Simulation summary

- iron diantimonide (#140): LDA DOS near EF (about ±0.2 eV) 0.842 states/eV per atom, near-EF spin polarization -41.85 %, highest spin moment of any atom 2.306 μB
- CaLaPt2Zn2 (#164), on the lattice of SrLaPt2Zn2: PBEsol+U (remark: doubtful) DOS near EF (about ±0.2 eV) 0.603 states/eV per atom
- HfMoNi6 (#187): r2SCAN+rVV10 DOS near EF (about ±0.2 eV) 0.678 states/eV per atom
- PdAu2Sn4 (#166), +3% uniaxial strain along [0001]: PBEsol DOS near EF (about ±0.2 eV) 0.412 states/eV per atom, elastic strain energy 3.805 meV per atom, σ (uniaxial, tension positive) 1.830 GPa
- Ag2In5Al (#139): HSE12s DOS near EF (about ±0.2 eV) 0.418 states/eV per atom
- BaMgAu2Ga2 (#164): r2SCAN DOS near EF (about ±0.2 eV) 0.404 states/eV per atom, orientationally averaged unscreened plasma frequency 5.022 eV, Drude ħω_p (ab-plane component) 6.113 eV, directionally averaged resistivity–mean free path product 16.56 10⁻¹⁶ Ω m², basal-plane ρλ 11.25 10⁻¹⁶ Ω m²
- CuZn5 (#155): N12 DOS near EF (about ±0.2 eV) 0.168 states/eV per atom
- YVB4 (#191): MS-B86bl DOS near EF (about ±0.2 eV) 0.208 states/eV per atom